First-principles data

orthorhombic Al2GaN4Sc (space group Cmmm) (P = 8 GPa) was studied in PBEsol, where its calculated lowest direct band-gap energy E_dir equals 2.194 eV.
K2AuAgS2 (space group C2/m) was studied in r²SCAN, where its electron effective mass equals 0.40 m₀.
MoNiGa (space group I4mm) (on the lattice of TaNiGa) was studied in optPBE-vdW, where its density of states within about 0.2 eV of the Fermi energy equals 0.689 states/eV per atom, its Fermi velocity averaged over the Fermi surface equals 3.503 10⁵ m/s, its polarization-averaged intraband plasma energy equals 4.532 eV, its basal-plane Drude plasma energy ħω_p equals 4.898 eV, its ħω_p,c equals 3.691 eV and its directionally averaged resistivity–mean free path product equals 10.36 10⁻¹⁶ Ω m².
Within HSE03, hexagonal CaCu2Ga3 (space group P6/mmm) is found to have a density of states within about 0.2 eV of the Fermi energy of 0.239 states/eV per atom.
rhombohedral AlB6N4P3 (space group R3m) was studied in HSE06, where its calculated band gap equals 0.49 eV.
Within PBEsol, triclinic BrCl5LuRb3 (space group P1) is found to have an electron effective mass of 0.42 m₀.
Within LDA+U, tetragonal Ag4EuMg2Sr5 (space group I4/mmm) is found to have a net magnetization of 0.61 μB/atom.
Within r2SCAN+SOC, trigonal Mg2S5TeZn4 (space group P3) is found to have an electron effective mass of 0.20 m₀.